Computed values

## Na6Br5Cl (C2/m, #12)
r²SCAN+rVV10 shifted to the HSE06 gap results
threshold energy for direct absorption of 1 per micrometer: 5.59 eV
calculated onset–gap separation (E_onset − E_gap): 0.02 eV
threshold energy for direct absorption of 10 per micrometer: 6.38 eV
coefficient of direct absorption for 589 nm light: 0.00 per μm
ideal solar cell efficiency η (thickness L = 0.5 μm, direct absorption): 0.0 %

## TaUSrO6 (P-31c, #163)
r²SCAN+U shifted to the HSE06 gap results
threshold energy for direct absorption of 1 per micrometer: 5.15 eV
calculated onset–gap separation (E_onset − E_gap): 1.52 eV
threshold energy for direct absorption of 10 per micrometer: 5.51 eV
coefficient of direct absorption for 589 nm light: 0.00 per μm
ideal solar cell efficiency η (thickness L = 0.5 μm, direct absorption): 0.1 %

## La2GaAlO6 (C2/m)
r²SCAN shifted to the HSE06 gap results
threshold energy for direct absorption of 1 per micrometer: 6.03 eV
calculated onset–gap separation (E_onset − E_gap): 0.71 eV
threshold energy for direct absorption of 10 per micrometer: 6.22 eV
coefficient of direct absorption for 589 nm light: 0.00 per μm
ideal solar cell efficiency η (thickness L = 0.5 μm, direct absorption): 0.0 %

## C8H9F8N4NiP (P4/nmm, #129)
r²SCAN+rVV10 shifted to the HSE06 gap results
threshold energy for direct absorption of 1 per micrometer: 3.83 eV
calculated onset–gap separation (E_onset − E_gap): 0.17 eV
threshold energy for direct absorption of 10 per micrometer: 4.74 eV
coefficient of direct absorption for 589 nm light: 0.00 per μm
ideal solar cell efficiency η (thickness L = 0.5 μm, direct absorption): 0.2 %

## C6H18N4O6 (P21/c)
r²SCAN+rVV10 shifted to the HSE06 gap results
threshold energy for direct absorption of 1 per micrometer: 5.82 eV
calculated onset–gap separation (E_onset − E_gap): 0.16 eV
threshold energy for direct absorption of 10 per micrometer: 6.83 eV
coefficient of direct absorption for 589 nm light: 0.00 per μm
ideal solar cell efficiency η (thickness L = 0.5 μm, direct absorption): 0.0 %

## Gd2BaSi3O10 (P21/m, #11)
r²SCAN shifted to the HSE06 gap results
threshold energy for direct absorption of 1 per micrometer: 6.63 eV
calculated onset–gap separation (E_onset − E_gap): 0.09 eV
threshold energy for direct absorption of 10 per micrometer: 7.81 eV
coefficient of direct absorption for 589 nm light: 0.00 per μm
ideal solar cell efficiency η (thickness L = 0.5 μm, direct absorption): 0.0 %

## ZnBeSe2 (Pmc21)
r²SCAN shifted to the HSE06 gap results
threshold energy for direct absorption of 1 per micrometer: 3.63 eV
calculated onset–gap separation (E_onset − E_gap): 0.16 eV
threshold energy for direct absorption of 10 per micrometer: 4.45 eV
coefficient of direct absorption for 589 nm light: 0.00 per μm
ideal solar cell efficiency η (thickness L = 0.5 μm, direct absorption): 0.9 %

## C13H11NS2 (P-1, #2)
r²SCAN+rVV10 shifted to the HSE06 gap results
threshold energy for direct absorption of 1 per micrometer: 3.06 eV
calculated onset–gap separation (E_onset − E_gap): 0.10 eV
threshold energy for direct absorption of 10 per micrometer: 3.08 eV
coefficient of direct absorption for 589 nm light: 0.00 per μm
ideal solar cell efficiency η (thickness L = 0.5 μm, direct absorption): 3.8 %

## C10H8CdCl4N2 (P21/c, #14)
r²SCAN+rVV10 shifted to the HSE06 gap results
threshold energy for direct absorption of 1 per micrometer: 4.96 eV
calculated onset–gap separation (E_onset − E_gap): 0.27 eV
threshold energy for direct absorption of 10 per micrometer: 5.05 eV
coefficient of direct absorption for 589 nm light: 0.00 per μm
ideal solar cell efficiency η (thickness L = 0.5 μm, direct absorption): 0.0 %

## ScLu3O6 (R-3, #148)
r²SCAN shifted to the HSE06 gap results
threshold energy for direct absorption of 1 per micrometer: 6.01 eV
calculated onset–gap separation (E_onset − E_gap): 0.06 eV
threshold energy for direct absorption of 10 per micrometer: 6.67 eV
coefficient of direct absorption for 589 nm light: 0.00 per μm
ideal solar cell efficiency η (thickness L = 0.5 μm, direct absorption): 0.0 %

## TcHgTl2Cl8 (P-1, #2)
r²SCAN+rVV10 shifted to the HSE06 gap results
threshold energy for direct absorption of 1 per micrometer: 2.85 eV
calculated onset–gap separation (E_onset − E_gap): 0.07 eV
threshold energy for direct absorption of 10 per micrometer: 2.96 eV
coefficient of direct absorption for 589 nm light: 0.00 per μm
ideal solar cell efficiency η (thickness L = 0.5 μm, direct absorption): 6.3 %

## KFr2H3 (Immm, #71)
r²SCAN+rVV10 shifted to the HSE06 gap results
threshold energy for direct absorption of 1 per micrometer: 3.16 eV
calculated onset–gap separation (E_onset − E_gap): 0.07 eV
threshold energy for direct absorption of 10 per micrometer: 3.67 eV
coefficient of direct absorption for 589 nm light: 0.00 per μm
ideal solar cell efficiency η (thickness L = 0.5 μm, direct absorption): 3.0 %